Computed values

Fe8Pt3Ni (space group Pmmm), neutral Pt vacancy (next to 10 Fe and 2 Ni), vs. pure elements, 48 atoms/cell | PBEsol | defect formation enthalpy ΔHf 2.91 eV
YCo2BGe, (100) film, about 7 Å thick (on the ordered crystal's own axes), with Pt for the outermost Co | optPBE-vdW | work function 4.30 eV
IrCu2 (space group P-3m1) | r2SCAN | density of states N(E) averaged over approximately EF ± 0.4 eV 0.636 states/eV per atom
Mg2RhAl4Ge2 (space group C2/m) | r2SCAN | cell length a 5.767 Å | b lattice parameter 5.767 Å | c-axis lattice parameter 10.06 Å
InGaTe2, Zn atom occupying an In lattice site in a sheet, substitution level 1/9 | HSE06 | calculated maximum gap around the Fermi energy 1.381 eV | max. atomic spin moment ms 0.095 μ_B
Sc4Si3GeO14 (space group P1) | rigid-ion Morse (force field) | V/N 11.8 Å3/atom
TaNb2WS8 (space group R3m), Se atom occupying a S lattice site (site 5 of 8), substitution level 1/24 | r2SCAN (remark: doubtful: it includes the strain energy of another functional's geometry) | substitution energy E_sub 0.47 eV
NiCu2Al(100) (space group I-4m2), 9.1 Å thick film | r2SCAN+rVV10 | γ_surf 2.19 J/m^2
Y2Pd6B (space group Fm-3m), Co atom occupying a Pd lattice site, substitution level 1/24 | PET-OMat-S (machine-learned potential) | substitution energy E_sub 0.95 eV
ZrTiI4, neutral Zr vacancy in a sheet, 36-atom supercell | HISS | ionization potential 5.08 eV
potassium hexafluoroiridate(IV) (space group P-3m1), neutral F self-interstitial, 27-atom supercell | HSE06 | calculated E_LUMO − E_HOMO 2.167 eV | net spin magnetisation per cell 2 μ_B | max. atomic spin moment ms 0.622 μ_B
Sc3Cu2 (space group P4/mmm), (101) surface, 12.6 Å film | PBEsol | density of states N(E) averaged over approximately EF ± 0.2 eV 1.105 states/eV per atom
Nb5Ge(010) (space group Cmmm), 20.3 Å thick film | vdW-DF3-opt1 | work function 4.97 eV
Mg3Gd2Ni2(110) (space group Cmmm), 7.6 Å thick film | HISS | work function 3.31 eV
Y5RhAu4(110) (space group P4/mmm), 10.0 Å thick film | r2SCAN | mean distance to the closest neighbouring atom 2.923 Å | geometric slab thickness excluding atomic radii 7.790 Å | min. internuclear distance 2.729 Å
ScNi2Zn (space group P4/mmm), neutral Ni vacancy, 32-atom supercell | HSE12 | density of states N(E) averaged over approximately EF ± 0.4 eV 0.240 states/eV per atom
LaTaN2O(110) (space group Pmc2_1), 9.9 Å thick film | vdW-DF3-opt2 | ionization potential 5.77 eV
TaWN (space group P4/nmm), Nb atom occupying a Ta lattice site, substitution level 1/8 | r2SCAN | cell length a 3.082 Å | c-axis lattice parameter 7.851 Å | average distance from the dopant site to its 5 nearest neighbors 2.233 Å | relative change in mean atomic volume 0.064 %
B2 ScPt | PBEsol | density of states N(E) averaged over approximately EF ± 0.2 eV 0.592 states/eV per atom | average Fermi velocity 7.601 10⁵ m/s
MgCdHgS3 (space group P3m1), Ga atom occupying a Hg lattice site (site 2 of 2), substitution level 1/6 | mTASK (remark: doubtful: the moment doesn't fit the electron count, so bands are partly filled on this k-mesh) | net spin magnetisation per cell 0.591 μ_B | max. atomic spin moment ms 0.085 μ_B
Zr4PtAg (space group P4/mmm), (110) surface, 9.4 Å film | MS-PBEl | work function 3.59 eV
Sr2Zn2Sb2O (space group P6_3/mmc), neutral Sr vacancy (6-fold site), vs. pure elements, 42 atoms/cell | r2SCAN | defect formation enthalpy ΔHf 4.15 eV
Ca5ZnIn4, thin (110)-oriented layer, about 8 Å thick, with thallium in place of the outermost indium | r2SCAN | work function 3.40 eV
WNi2Pt4Cu5 (space group Cm) | PBEsol | V/N 12.9 Å3/atom